Computed values

| Formula | System | Functional | Remark | Result |
|---|---|---|---|---|
| clean (110) surface of molybdenum | surface Mo atom (bonded to H and 10 Mo, and to 2 C of the adsorbate; 0.1 Å above the adsorbate-free surface's top heavy atom) beside reacted GaEt3 (split into C4H10Ga (on Mo) and C2H5 (on Mo)), coverage 0.89 per nm² | r2SCAN ΔSCF on r2SCAN+rVV10 geometries | its lab check passed, but had no case like this; other products may be lower | Mo 3d5/2 binding energy (referenced to the Fermi level, calibrated to one measured line) 227.86 eV; binding energy offset of the molybdenum 3d5/2 photoemission peak from the substrate's own peak -0.03 eV; Mo 3d5/2 CLS in the initial-state approximation, relative to the substrate peak 0.04 eV; final-state component of the Mo 3d5/2 CLS (referenced to the substrate line) -0.07 eV |
| TiN(111), with a full layer of O in the places of the next N, and H on one O in three | Mo atom (in ClMoO2; bonded to 2 O and Cl, and to O of the surface) of the adsorbed product of the step O-H* + MoO2Cl2 → O-MoO2Cl* + HCl, coverage 1.08 per nm² | RPBE ΔSCF on r2SCAN+rVV10 geometries | its lab check passed, but had no case like this; an idealized termination; its calibration, in a metal, may not carry over; the product may have lower forms; less sure for a transition metal in a compound | Mo 3d5/2 binding energy (referenced to the Fermi level, calibrated to one measured line) 230.31 eV |
| clean (110) surface of tungsten | Mo atom (in C8H22MoN4; bonded to H and 4 N, and to 2 W of the surface) of reacted Mo(NMe2)4 (split into C8H22MoN4 (on W) and 2 × H (on W)), coverage 0.88 per nm² | RPBE ΔSCF on r2SCAN+rVV10 geometries | its lab check passed, but had no case like this; its calibration, in a metal, may not carry over; other products may be lower; less sure for a transition metal in a compound | Mo 3d5/2 binding energy (referenced to the Fermi level, calibrated to one measured line) 228.05 eV |
| Ru(0001), with a quarter layer of O in hcp hollows (2×2) | Mo atom (in ClMoO2; bonded to 2 O and Cl, and to O of the surface) of the adsorbed product of the step MoO2Cl2 → MoO2Cl* + Cl*, coverage 0.99 per nm² | RPBE ΔSCF on r2SCAN+rVV10 geometries | its lab check passed, but had no case like this; its calibration, in a metal, may not carry over; the product may have lower forms; less sure for a transition metal in a compound | Mo 3d5/2 binding energy (referenced to the Fermi level, calibrated to one measured line) 229.80 eV |
| monoclinic HfO2(010) between Mo(110) electrodes | Mo atom (bonded to 2 O at 2.18 to 2.24 Å and 8 Mo at 2.64 to 3.22 Å; in the electrode's outer plane) in a stack | LAK ΔSCF on r2SCAN geometries | atoms' shifts narrowly missed their lab check; one small model of the interface | Mo 3d5/2 binding energy relative to the Fermi level, calibrated to one measured line 228.29 eV; XPS binding-energy shift of Mo 3d referenced to the average line in the electrode's interior 0.11 eV |
| Mo(110)/a-Al<sub>2</sub>O<sub>3</sub>/Mo(110) | Mo atom (bonded to 10 Mo at 2.63 to 3.14 Å and 2 Al at 2.88 to 3.00 Å; in the electrode's outer plane) in a stack | PBEsol ΔSCF on r2SCAN geometries | atoms' shifts narrowly missed their lab check; one small model of the interface; the stack has a lower, rebuilt form | Mo 3d5/2 binding energy relative to the Fermi level, calibrated to one measured line 227.94 eV; XPS binding-energy shift of Mo 3d referenced to the average line in the electrode's interior -0.20 eV; Mo 3d core-level shift in the initial-state approximation, referenced to the mean line inside the electrode -0.10 eV; Mo 3d BE shift due to final-state effects, relative to the mean BE inside the electrode -0.10 eV |
| Si(111), with one OH on each top Si atom | Mo atom (in ClMoO2; bonded to 2 O and Cl, and to O of the surface) of the adsorbed product of the step O-H* + MoO2Cl2 → O-MoO2Cl* + HCl, coverage 0.87 per nm² | r2SCAN ΔSCF on r2SCAN+rVV10 geometries | its lab check passed, but had no case like this; an idealized termination; its calibration, in a metal, may not carry over; the product may have lower forms; less sure, as electrons probably drifted into a level that the hole pulls down; functionals disagree widely; less sure for a transition metal in a compound | Mo 3d5/2 XPS peak position on a binding-energy scale zeroed at the adsorbate-free surface's vacuum level and calibrated with one measured line 236.01 eV |
| clean (0001) face of Al<sub>2</sub>O<sub>3</sub> in the alpha phase | Mo atom (in F4Mo; bonded to 4 F, and to 3 O of the surface) of reacted MoF6 (split into F4Mo (on Al and O) and 2 × F (on Al)), coverage 0.73 per nm² | PBEsol ΔSCF on r2SCAN+rVV10 geometries | its lab check passed, but had no case like this; its calibration, in a metal, may not carry over; other products may be lower; less sure, as electrons probably drifted into a level that the hole pulls down; functionals disagree widely; less sure for a transition metal in a compound | Mo 3d5/2 XPS peak position on a binding-energy scale zeroed at the adsorbate-free surface's vacuum level and calibrated with one measured line 238.60 eV |
| amorphous SiO<sub>2</sub> layer between (110)-oriented molybdenum electrodes with an additional 1.8 oxygen atoms per square nanometre | Mo atom (bonded to 1 O at 2.31 Å, 10 Mo at 2.56 to 3.30 Å and 1 Si at 2.80 Å; 3.9 Å from the defect's centre; 0.3 Å outside the electrode's outer plane) at Cl on O's site (2.0 Å into the amorphous SiO2 from the electrode's outer plane) in a stack | PBEsol ΔSCF on r2SCAN geometries | atoms' shifts narrowly missed their lab check; one small model of the interface; the stack has a lower, rebuilt form; includes a wider rearrangement of the stack; atoms move off their sites | Mo 3d5/2 binding energy relative to the Fermi level, calibrated to one measured line 228.17 eV; Mo 3d binding energy shift with respect to the average peak position within the electrode without the defect 0.04 eV; ΔE<sub>init</sub>(Mo 3d) relative to the mean binding energy inside the electrode of the defect-free cell 0.18 eV; core-hole relaxation part of the Mo 3d chemical shift with respect to the average line inside the electrode in the pristine structure -0.14 eV |
| low-cristobalite SiO<sub>2</sub> (101) facet terminated by single silanols at 4.9/nm² | Mo atom (in Cl3H2MoO2; bonded to 2 O and 3 Cl, and to O of the surface) of the adsorbed product of the step O-MoOCl3* + H2O → O-MoCl3(OH)2* (earlier: MoOCl4 binds at O-H and loses Cl as HCl), coverage 0.61 per nm² | HSE06 ΔSCF on r2SCAN+rVV10 geometries | its lab check passed, but had no case like this; its calibration, in a metal, may not carry over; the product may have lower forms; less sure, as electrons probably drifted into a level that the hole pulls down; functionals disagree widely; less sure for a transition metal in a compound | Mo 3d5/2 XPS peak position on a binding-energy scale zeroed at the adsorbate-free surface's vacuum level and calibrated with one measured line 240.51 eV |
| Si<sub>3</sub>N<sub>4</sub>(0001) (β phase, NH<sub>2</sub>: 6.0 nm⁻², NH: 6.0 nm⁻²) | Mo atom (in F5Mo; bonded to 5 F, and to N of the surface) of the adsorbed product of the step N-H* + MoF6 → N-MoF5* + HF, coverage 0.67 per nm² | HSE06 ΔSCF on r2SCAN+rVV10 geometries | its lab check passed, but had no case like this; its calibration, in a metal, may not carry over; the product may have lower forms; less sure, as electrons probably drifted into a level that the hole pulls down; functionals disagree widely; less sure for a transition metal in a compound | Mo 3d5/2 XPS peak position on a binding-energy scale zeroed at the adsorbate-free surface's vacuum level and calibrated with one measured line 237.33 eV |